Computed values

formula & case & functional & remark & O K-edge XANES peak height (absolute cross section, peak 1 of 4) [Mb] & O K-edge XAS intensity at the top of peak 2 of 4 (as a cross section) [Mb] & O K-edge XANES peak cross-section (peak 3 of 4) [Mb] & maximum cross-section of the 4th of 4 peaks in the O K-edge absorption spectrum [Mb] \\
\hline
a-InGaZnO4 (low density, 5.53 g/cc) & O atom (neighbours Ga at 1.85 Å (which has 4 O), In at 2.07 Å (4 O), In at 2.16 Å (5 O); 2.84 Å from the defect) at an O vacancy (charge +2; the missing O was bonded to 1 In, 1 Ga and 1 Zn; nearest metals Ga at 1.8 Å, Zn at 1.8 Å, In at 2.2 Å, Zn at 2.8 Å and Zn at 3.3 Å), spectral broadening 1 eV, measured ZnO peak used as the energy calibration standard & r2SCAN with a full core hole & not checked against measurements; a learned potential made the glass & 0.86 & 0.87 & 0.51 & 0.44 \\